Computed values

FeBr$_{2}$, 2D form, +3% biaxial strain in its plane by MACE-MPA-0 (machine-learned potential) => frequency of the lowest Γ-point optical mode (negative values denote imaginary frequencies) 76.25 cm⁻¹
Mo$_{3}$Ir$_{3}$Ge$_{2}$Si (space group P-6) by PET-OMat-S (machine-learned potential) => frequency of the lowest Γ-point optical mode (negative values denote imaginary frequencies) 55.70 cm⁻¹
LiBiO3 (space group C2/m) by PBEsol => frequency of the lowest Γ-point optical mode (negative values denote imaginary frequencies) 79.00 cm⁻¹
B$_{4}$N$_{3}$As (space group P-6m2), on the lattice of B4N3P by MACE-MPA-0+D3(BJ) (machine-learned potential) => frequency of the lowest Γ-point optical mode (negative values denote imaginary frequencies) -908.7 cm⁻¹
LaSc$_{2}$LuO$_{6}$ (space group R3) by MACE-MPA-0+D3(BJ) (machine-learned potential) => frequency of the lowest Γ-point optical mode (negative values denote imaginary frequencies) 110.3 cm⁻¹
rock-salt NaCl, +3% uniaxial strain along [111] by PBEsol => frequency of the lowest Γ-point optical mode (negative values denote imaginary frequencies) 163.7 cm⁻¹, relative permittivity ε$_{r}$ (electronic contribution, averaged over directions) 2.560, n$_{∞}$ (orientational average) 1.600, double refraction (n$_{e}$ − n$_{o}$) 0.000 [lab value: unstrained NaCl (Fm-3m): electronic permittivity 2.25 (table mostly at 300 K); unstrained NaCl (halite, cubic, Fm-3m): refractive index 1.544 (at 589 nm)]
MnSe (space group P6$_{3}$/mmc), at 8 GPa by r2SCAN (remark: not the ground state; doubtful) => frequency of the lowest Γ-point optical mode (negative values denote imaginary frequencies) 120.4 cm⁻¹
Ni2AuSn (space group F-43m) by WC => frequency of the lowest Γ-point optical mode (negative values denote imaginary frequencies) 137.3 cm⁻¹
cubic spinel CdIn$_{2}$O$_{4}$ by PBE => frequency of the lowest Γ-point optical mode (negative values denote imaginary frequencies) 83.04 cm⁻¹, double refraction (n$_{e}$ − n$_{o}$) 0.000
bismoclite (BiOCl), +3% uniaxial strain along [110] by PBE+D3(BJ) => frequency of the lowest Γ-point optical mode (negative values denote imaginary frequencies) 64.10 cm⁻¹
TiHfCN (space group P4/mmm) by PBE => frequency of the lowest Γ-point optical mode (negative values denote imaginary frequencies) 217.2 cm⁻¹
Zr$_{2}$HfSiO$_{8}$ (space group I-4m2) by MACE-MPA-0 (machine-learned potential) => frequency of the lowest Γ-point optical mode (negative values denote imaginary frequencies) 11.04 cm⁻¹
ordered Sc$_{0.5}$Ga$_{0.5}$N (space group R-3m), +0.5% biaxial strain in the (0001) plane by PBEsol => frequency of the lowest Γ-point optical mode (negative values denote imaginary frequencies) 134.3 cm⁻¹, relative permittivity ε$_{r}$ (electronic contribution, averaged over directions) 9.025
Mg2CdCaO4 (space group Cm) by PBEsol => frequency of the lowest Γ-point optical mode (negative values denote imaginary frequencies) 90.45 cm⁻¹
ordered GaSe$_{0.5}$S$_{0.5}$, 2D form by LDA => frequency of the lowest Γ-point optical mode (negative values denote imaginary frequencies) 61.57 cm⁻¹
ordered W$_{0.25}$Mo$_{0.75}$S$_{2}$ (space group Pmm2) by GFN1-xTB (tight binding) (remark: doubtful: it relaxed to a cell whose proportions differ from the given one's by over 8%) => frequency of the lowest Γ-point optical mode (negative values denote imaginary frequencies) 21.82 cm⁻¹
HfZrO4 (space group P-4m2), at 3 GPa by PBE => frequency of the lowest Γ-point optical mode (negative values denote imaginary frequencies) 78.53 cm⁻¹, relative permittivity ε$_{r}$ (electronic contribution, averaged over directions) 5.275, n$_{∞}$ (orientational average) 2.297, double refraction (n$_{e}$ − n$_{o}$) -0.127
Cu$_{2}$PbGeS$_{4}$ (space group I-4), -1.2% biaxial strain in the (001) plane by PET-MAD-S 1.6 (machine-learned potential) => frequency of the lowest Γ-point optical mode (negative values denote imaginary frequencies) 29.74 cm⁻¹
BaPbTi2O6 (space group P4/mmm), at 5 GPa by PBEsol (remark: doubtful) => frequency of the lowest Γ-point optical mode (negative values denote imaginary frequencies) -96.31 cm⁻¹
Li$_{2}$AgSbBr$_{6}$ (space group Fm-3m) by PBEsol => frequency of the lowest Γ-point optical mode (negative values denote imaginary frequencies) -169.5 cm⁻¹
RuSi2 (space group Fm-3m) by r2SCAN+rVV10 => frequency of the lowest Γ-point optical mode (negative values denote imaginary frequencies) 268.0 cm⁻¹
Y$_{2}$Al$_{3}$N$_{5}$ (space group Immm) by PET-MAD-S 1.6 (machine-learned potential) => frequency of the lowest Γ-point optical mode (negative values denote imaginary frequencies) -281.0 cm⁻¹
Sb2TaNbS8, sheet by PET-OMAD-S (machine-learned potential) => frequency of the lowest Γ-point optical mode (negative values denote imaginary frequencies) 25.94 cm⁻¹
CoNi$_{2}$AgAl$_{4}$ (space group P4/mmm) by PET-OMat-S (machine-learned potential) => frequency of the lowest Γ-point optical mode (negative values denote imaginary frequencies) 106.4 cm⁻¹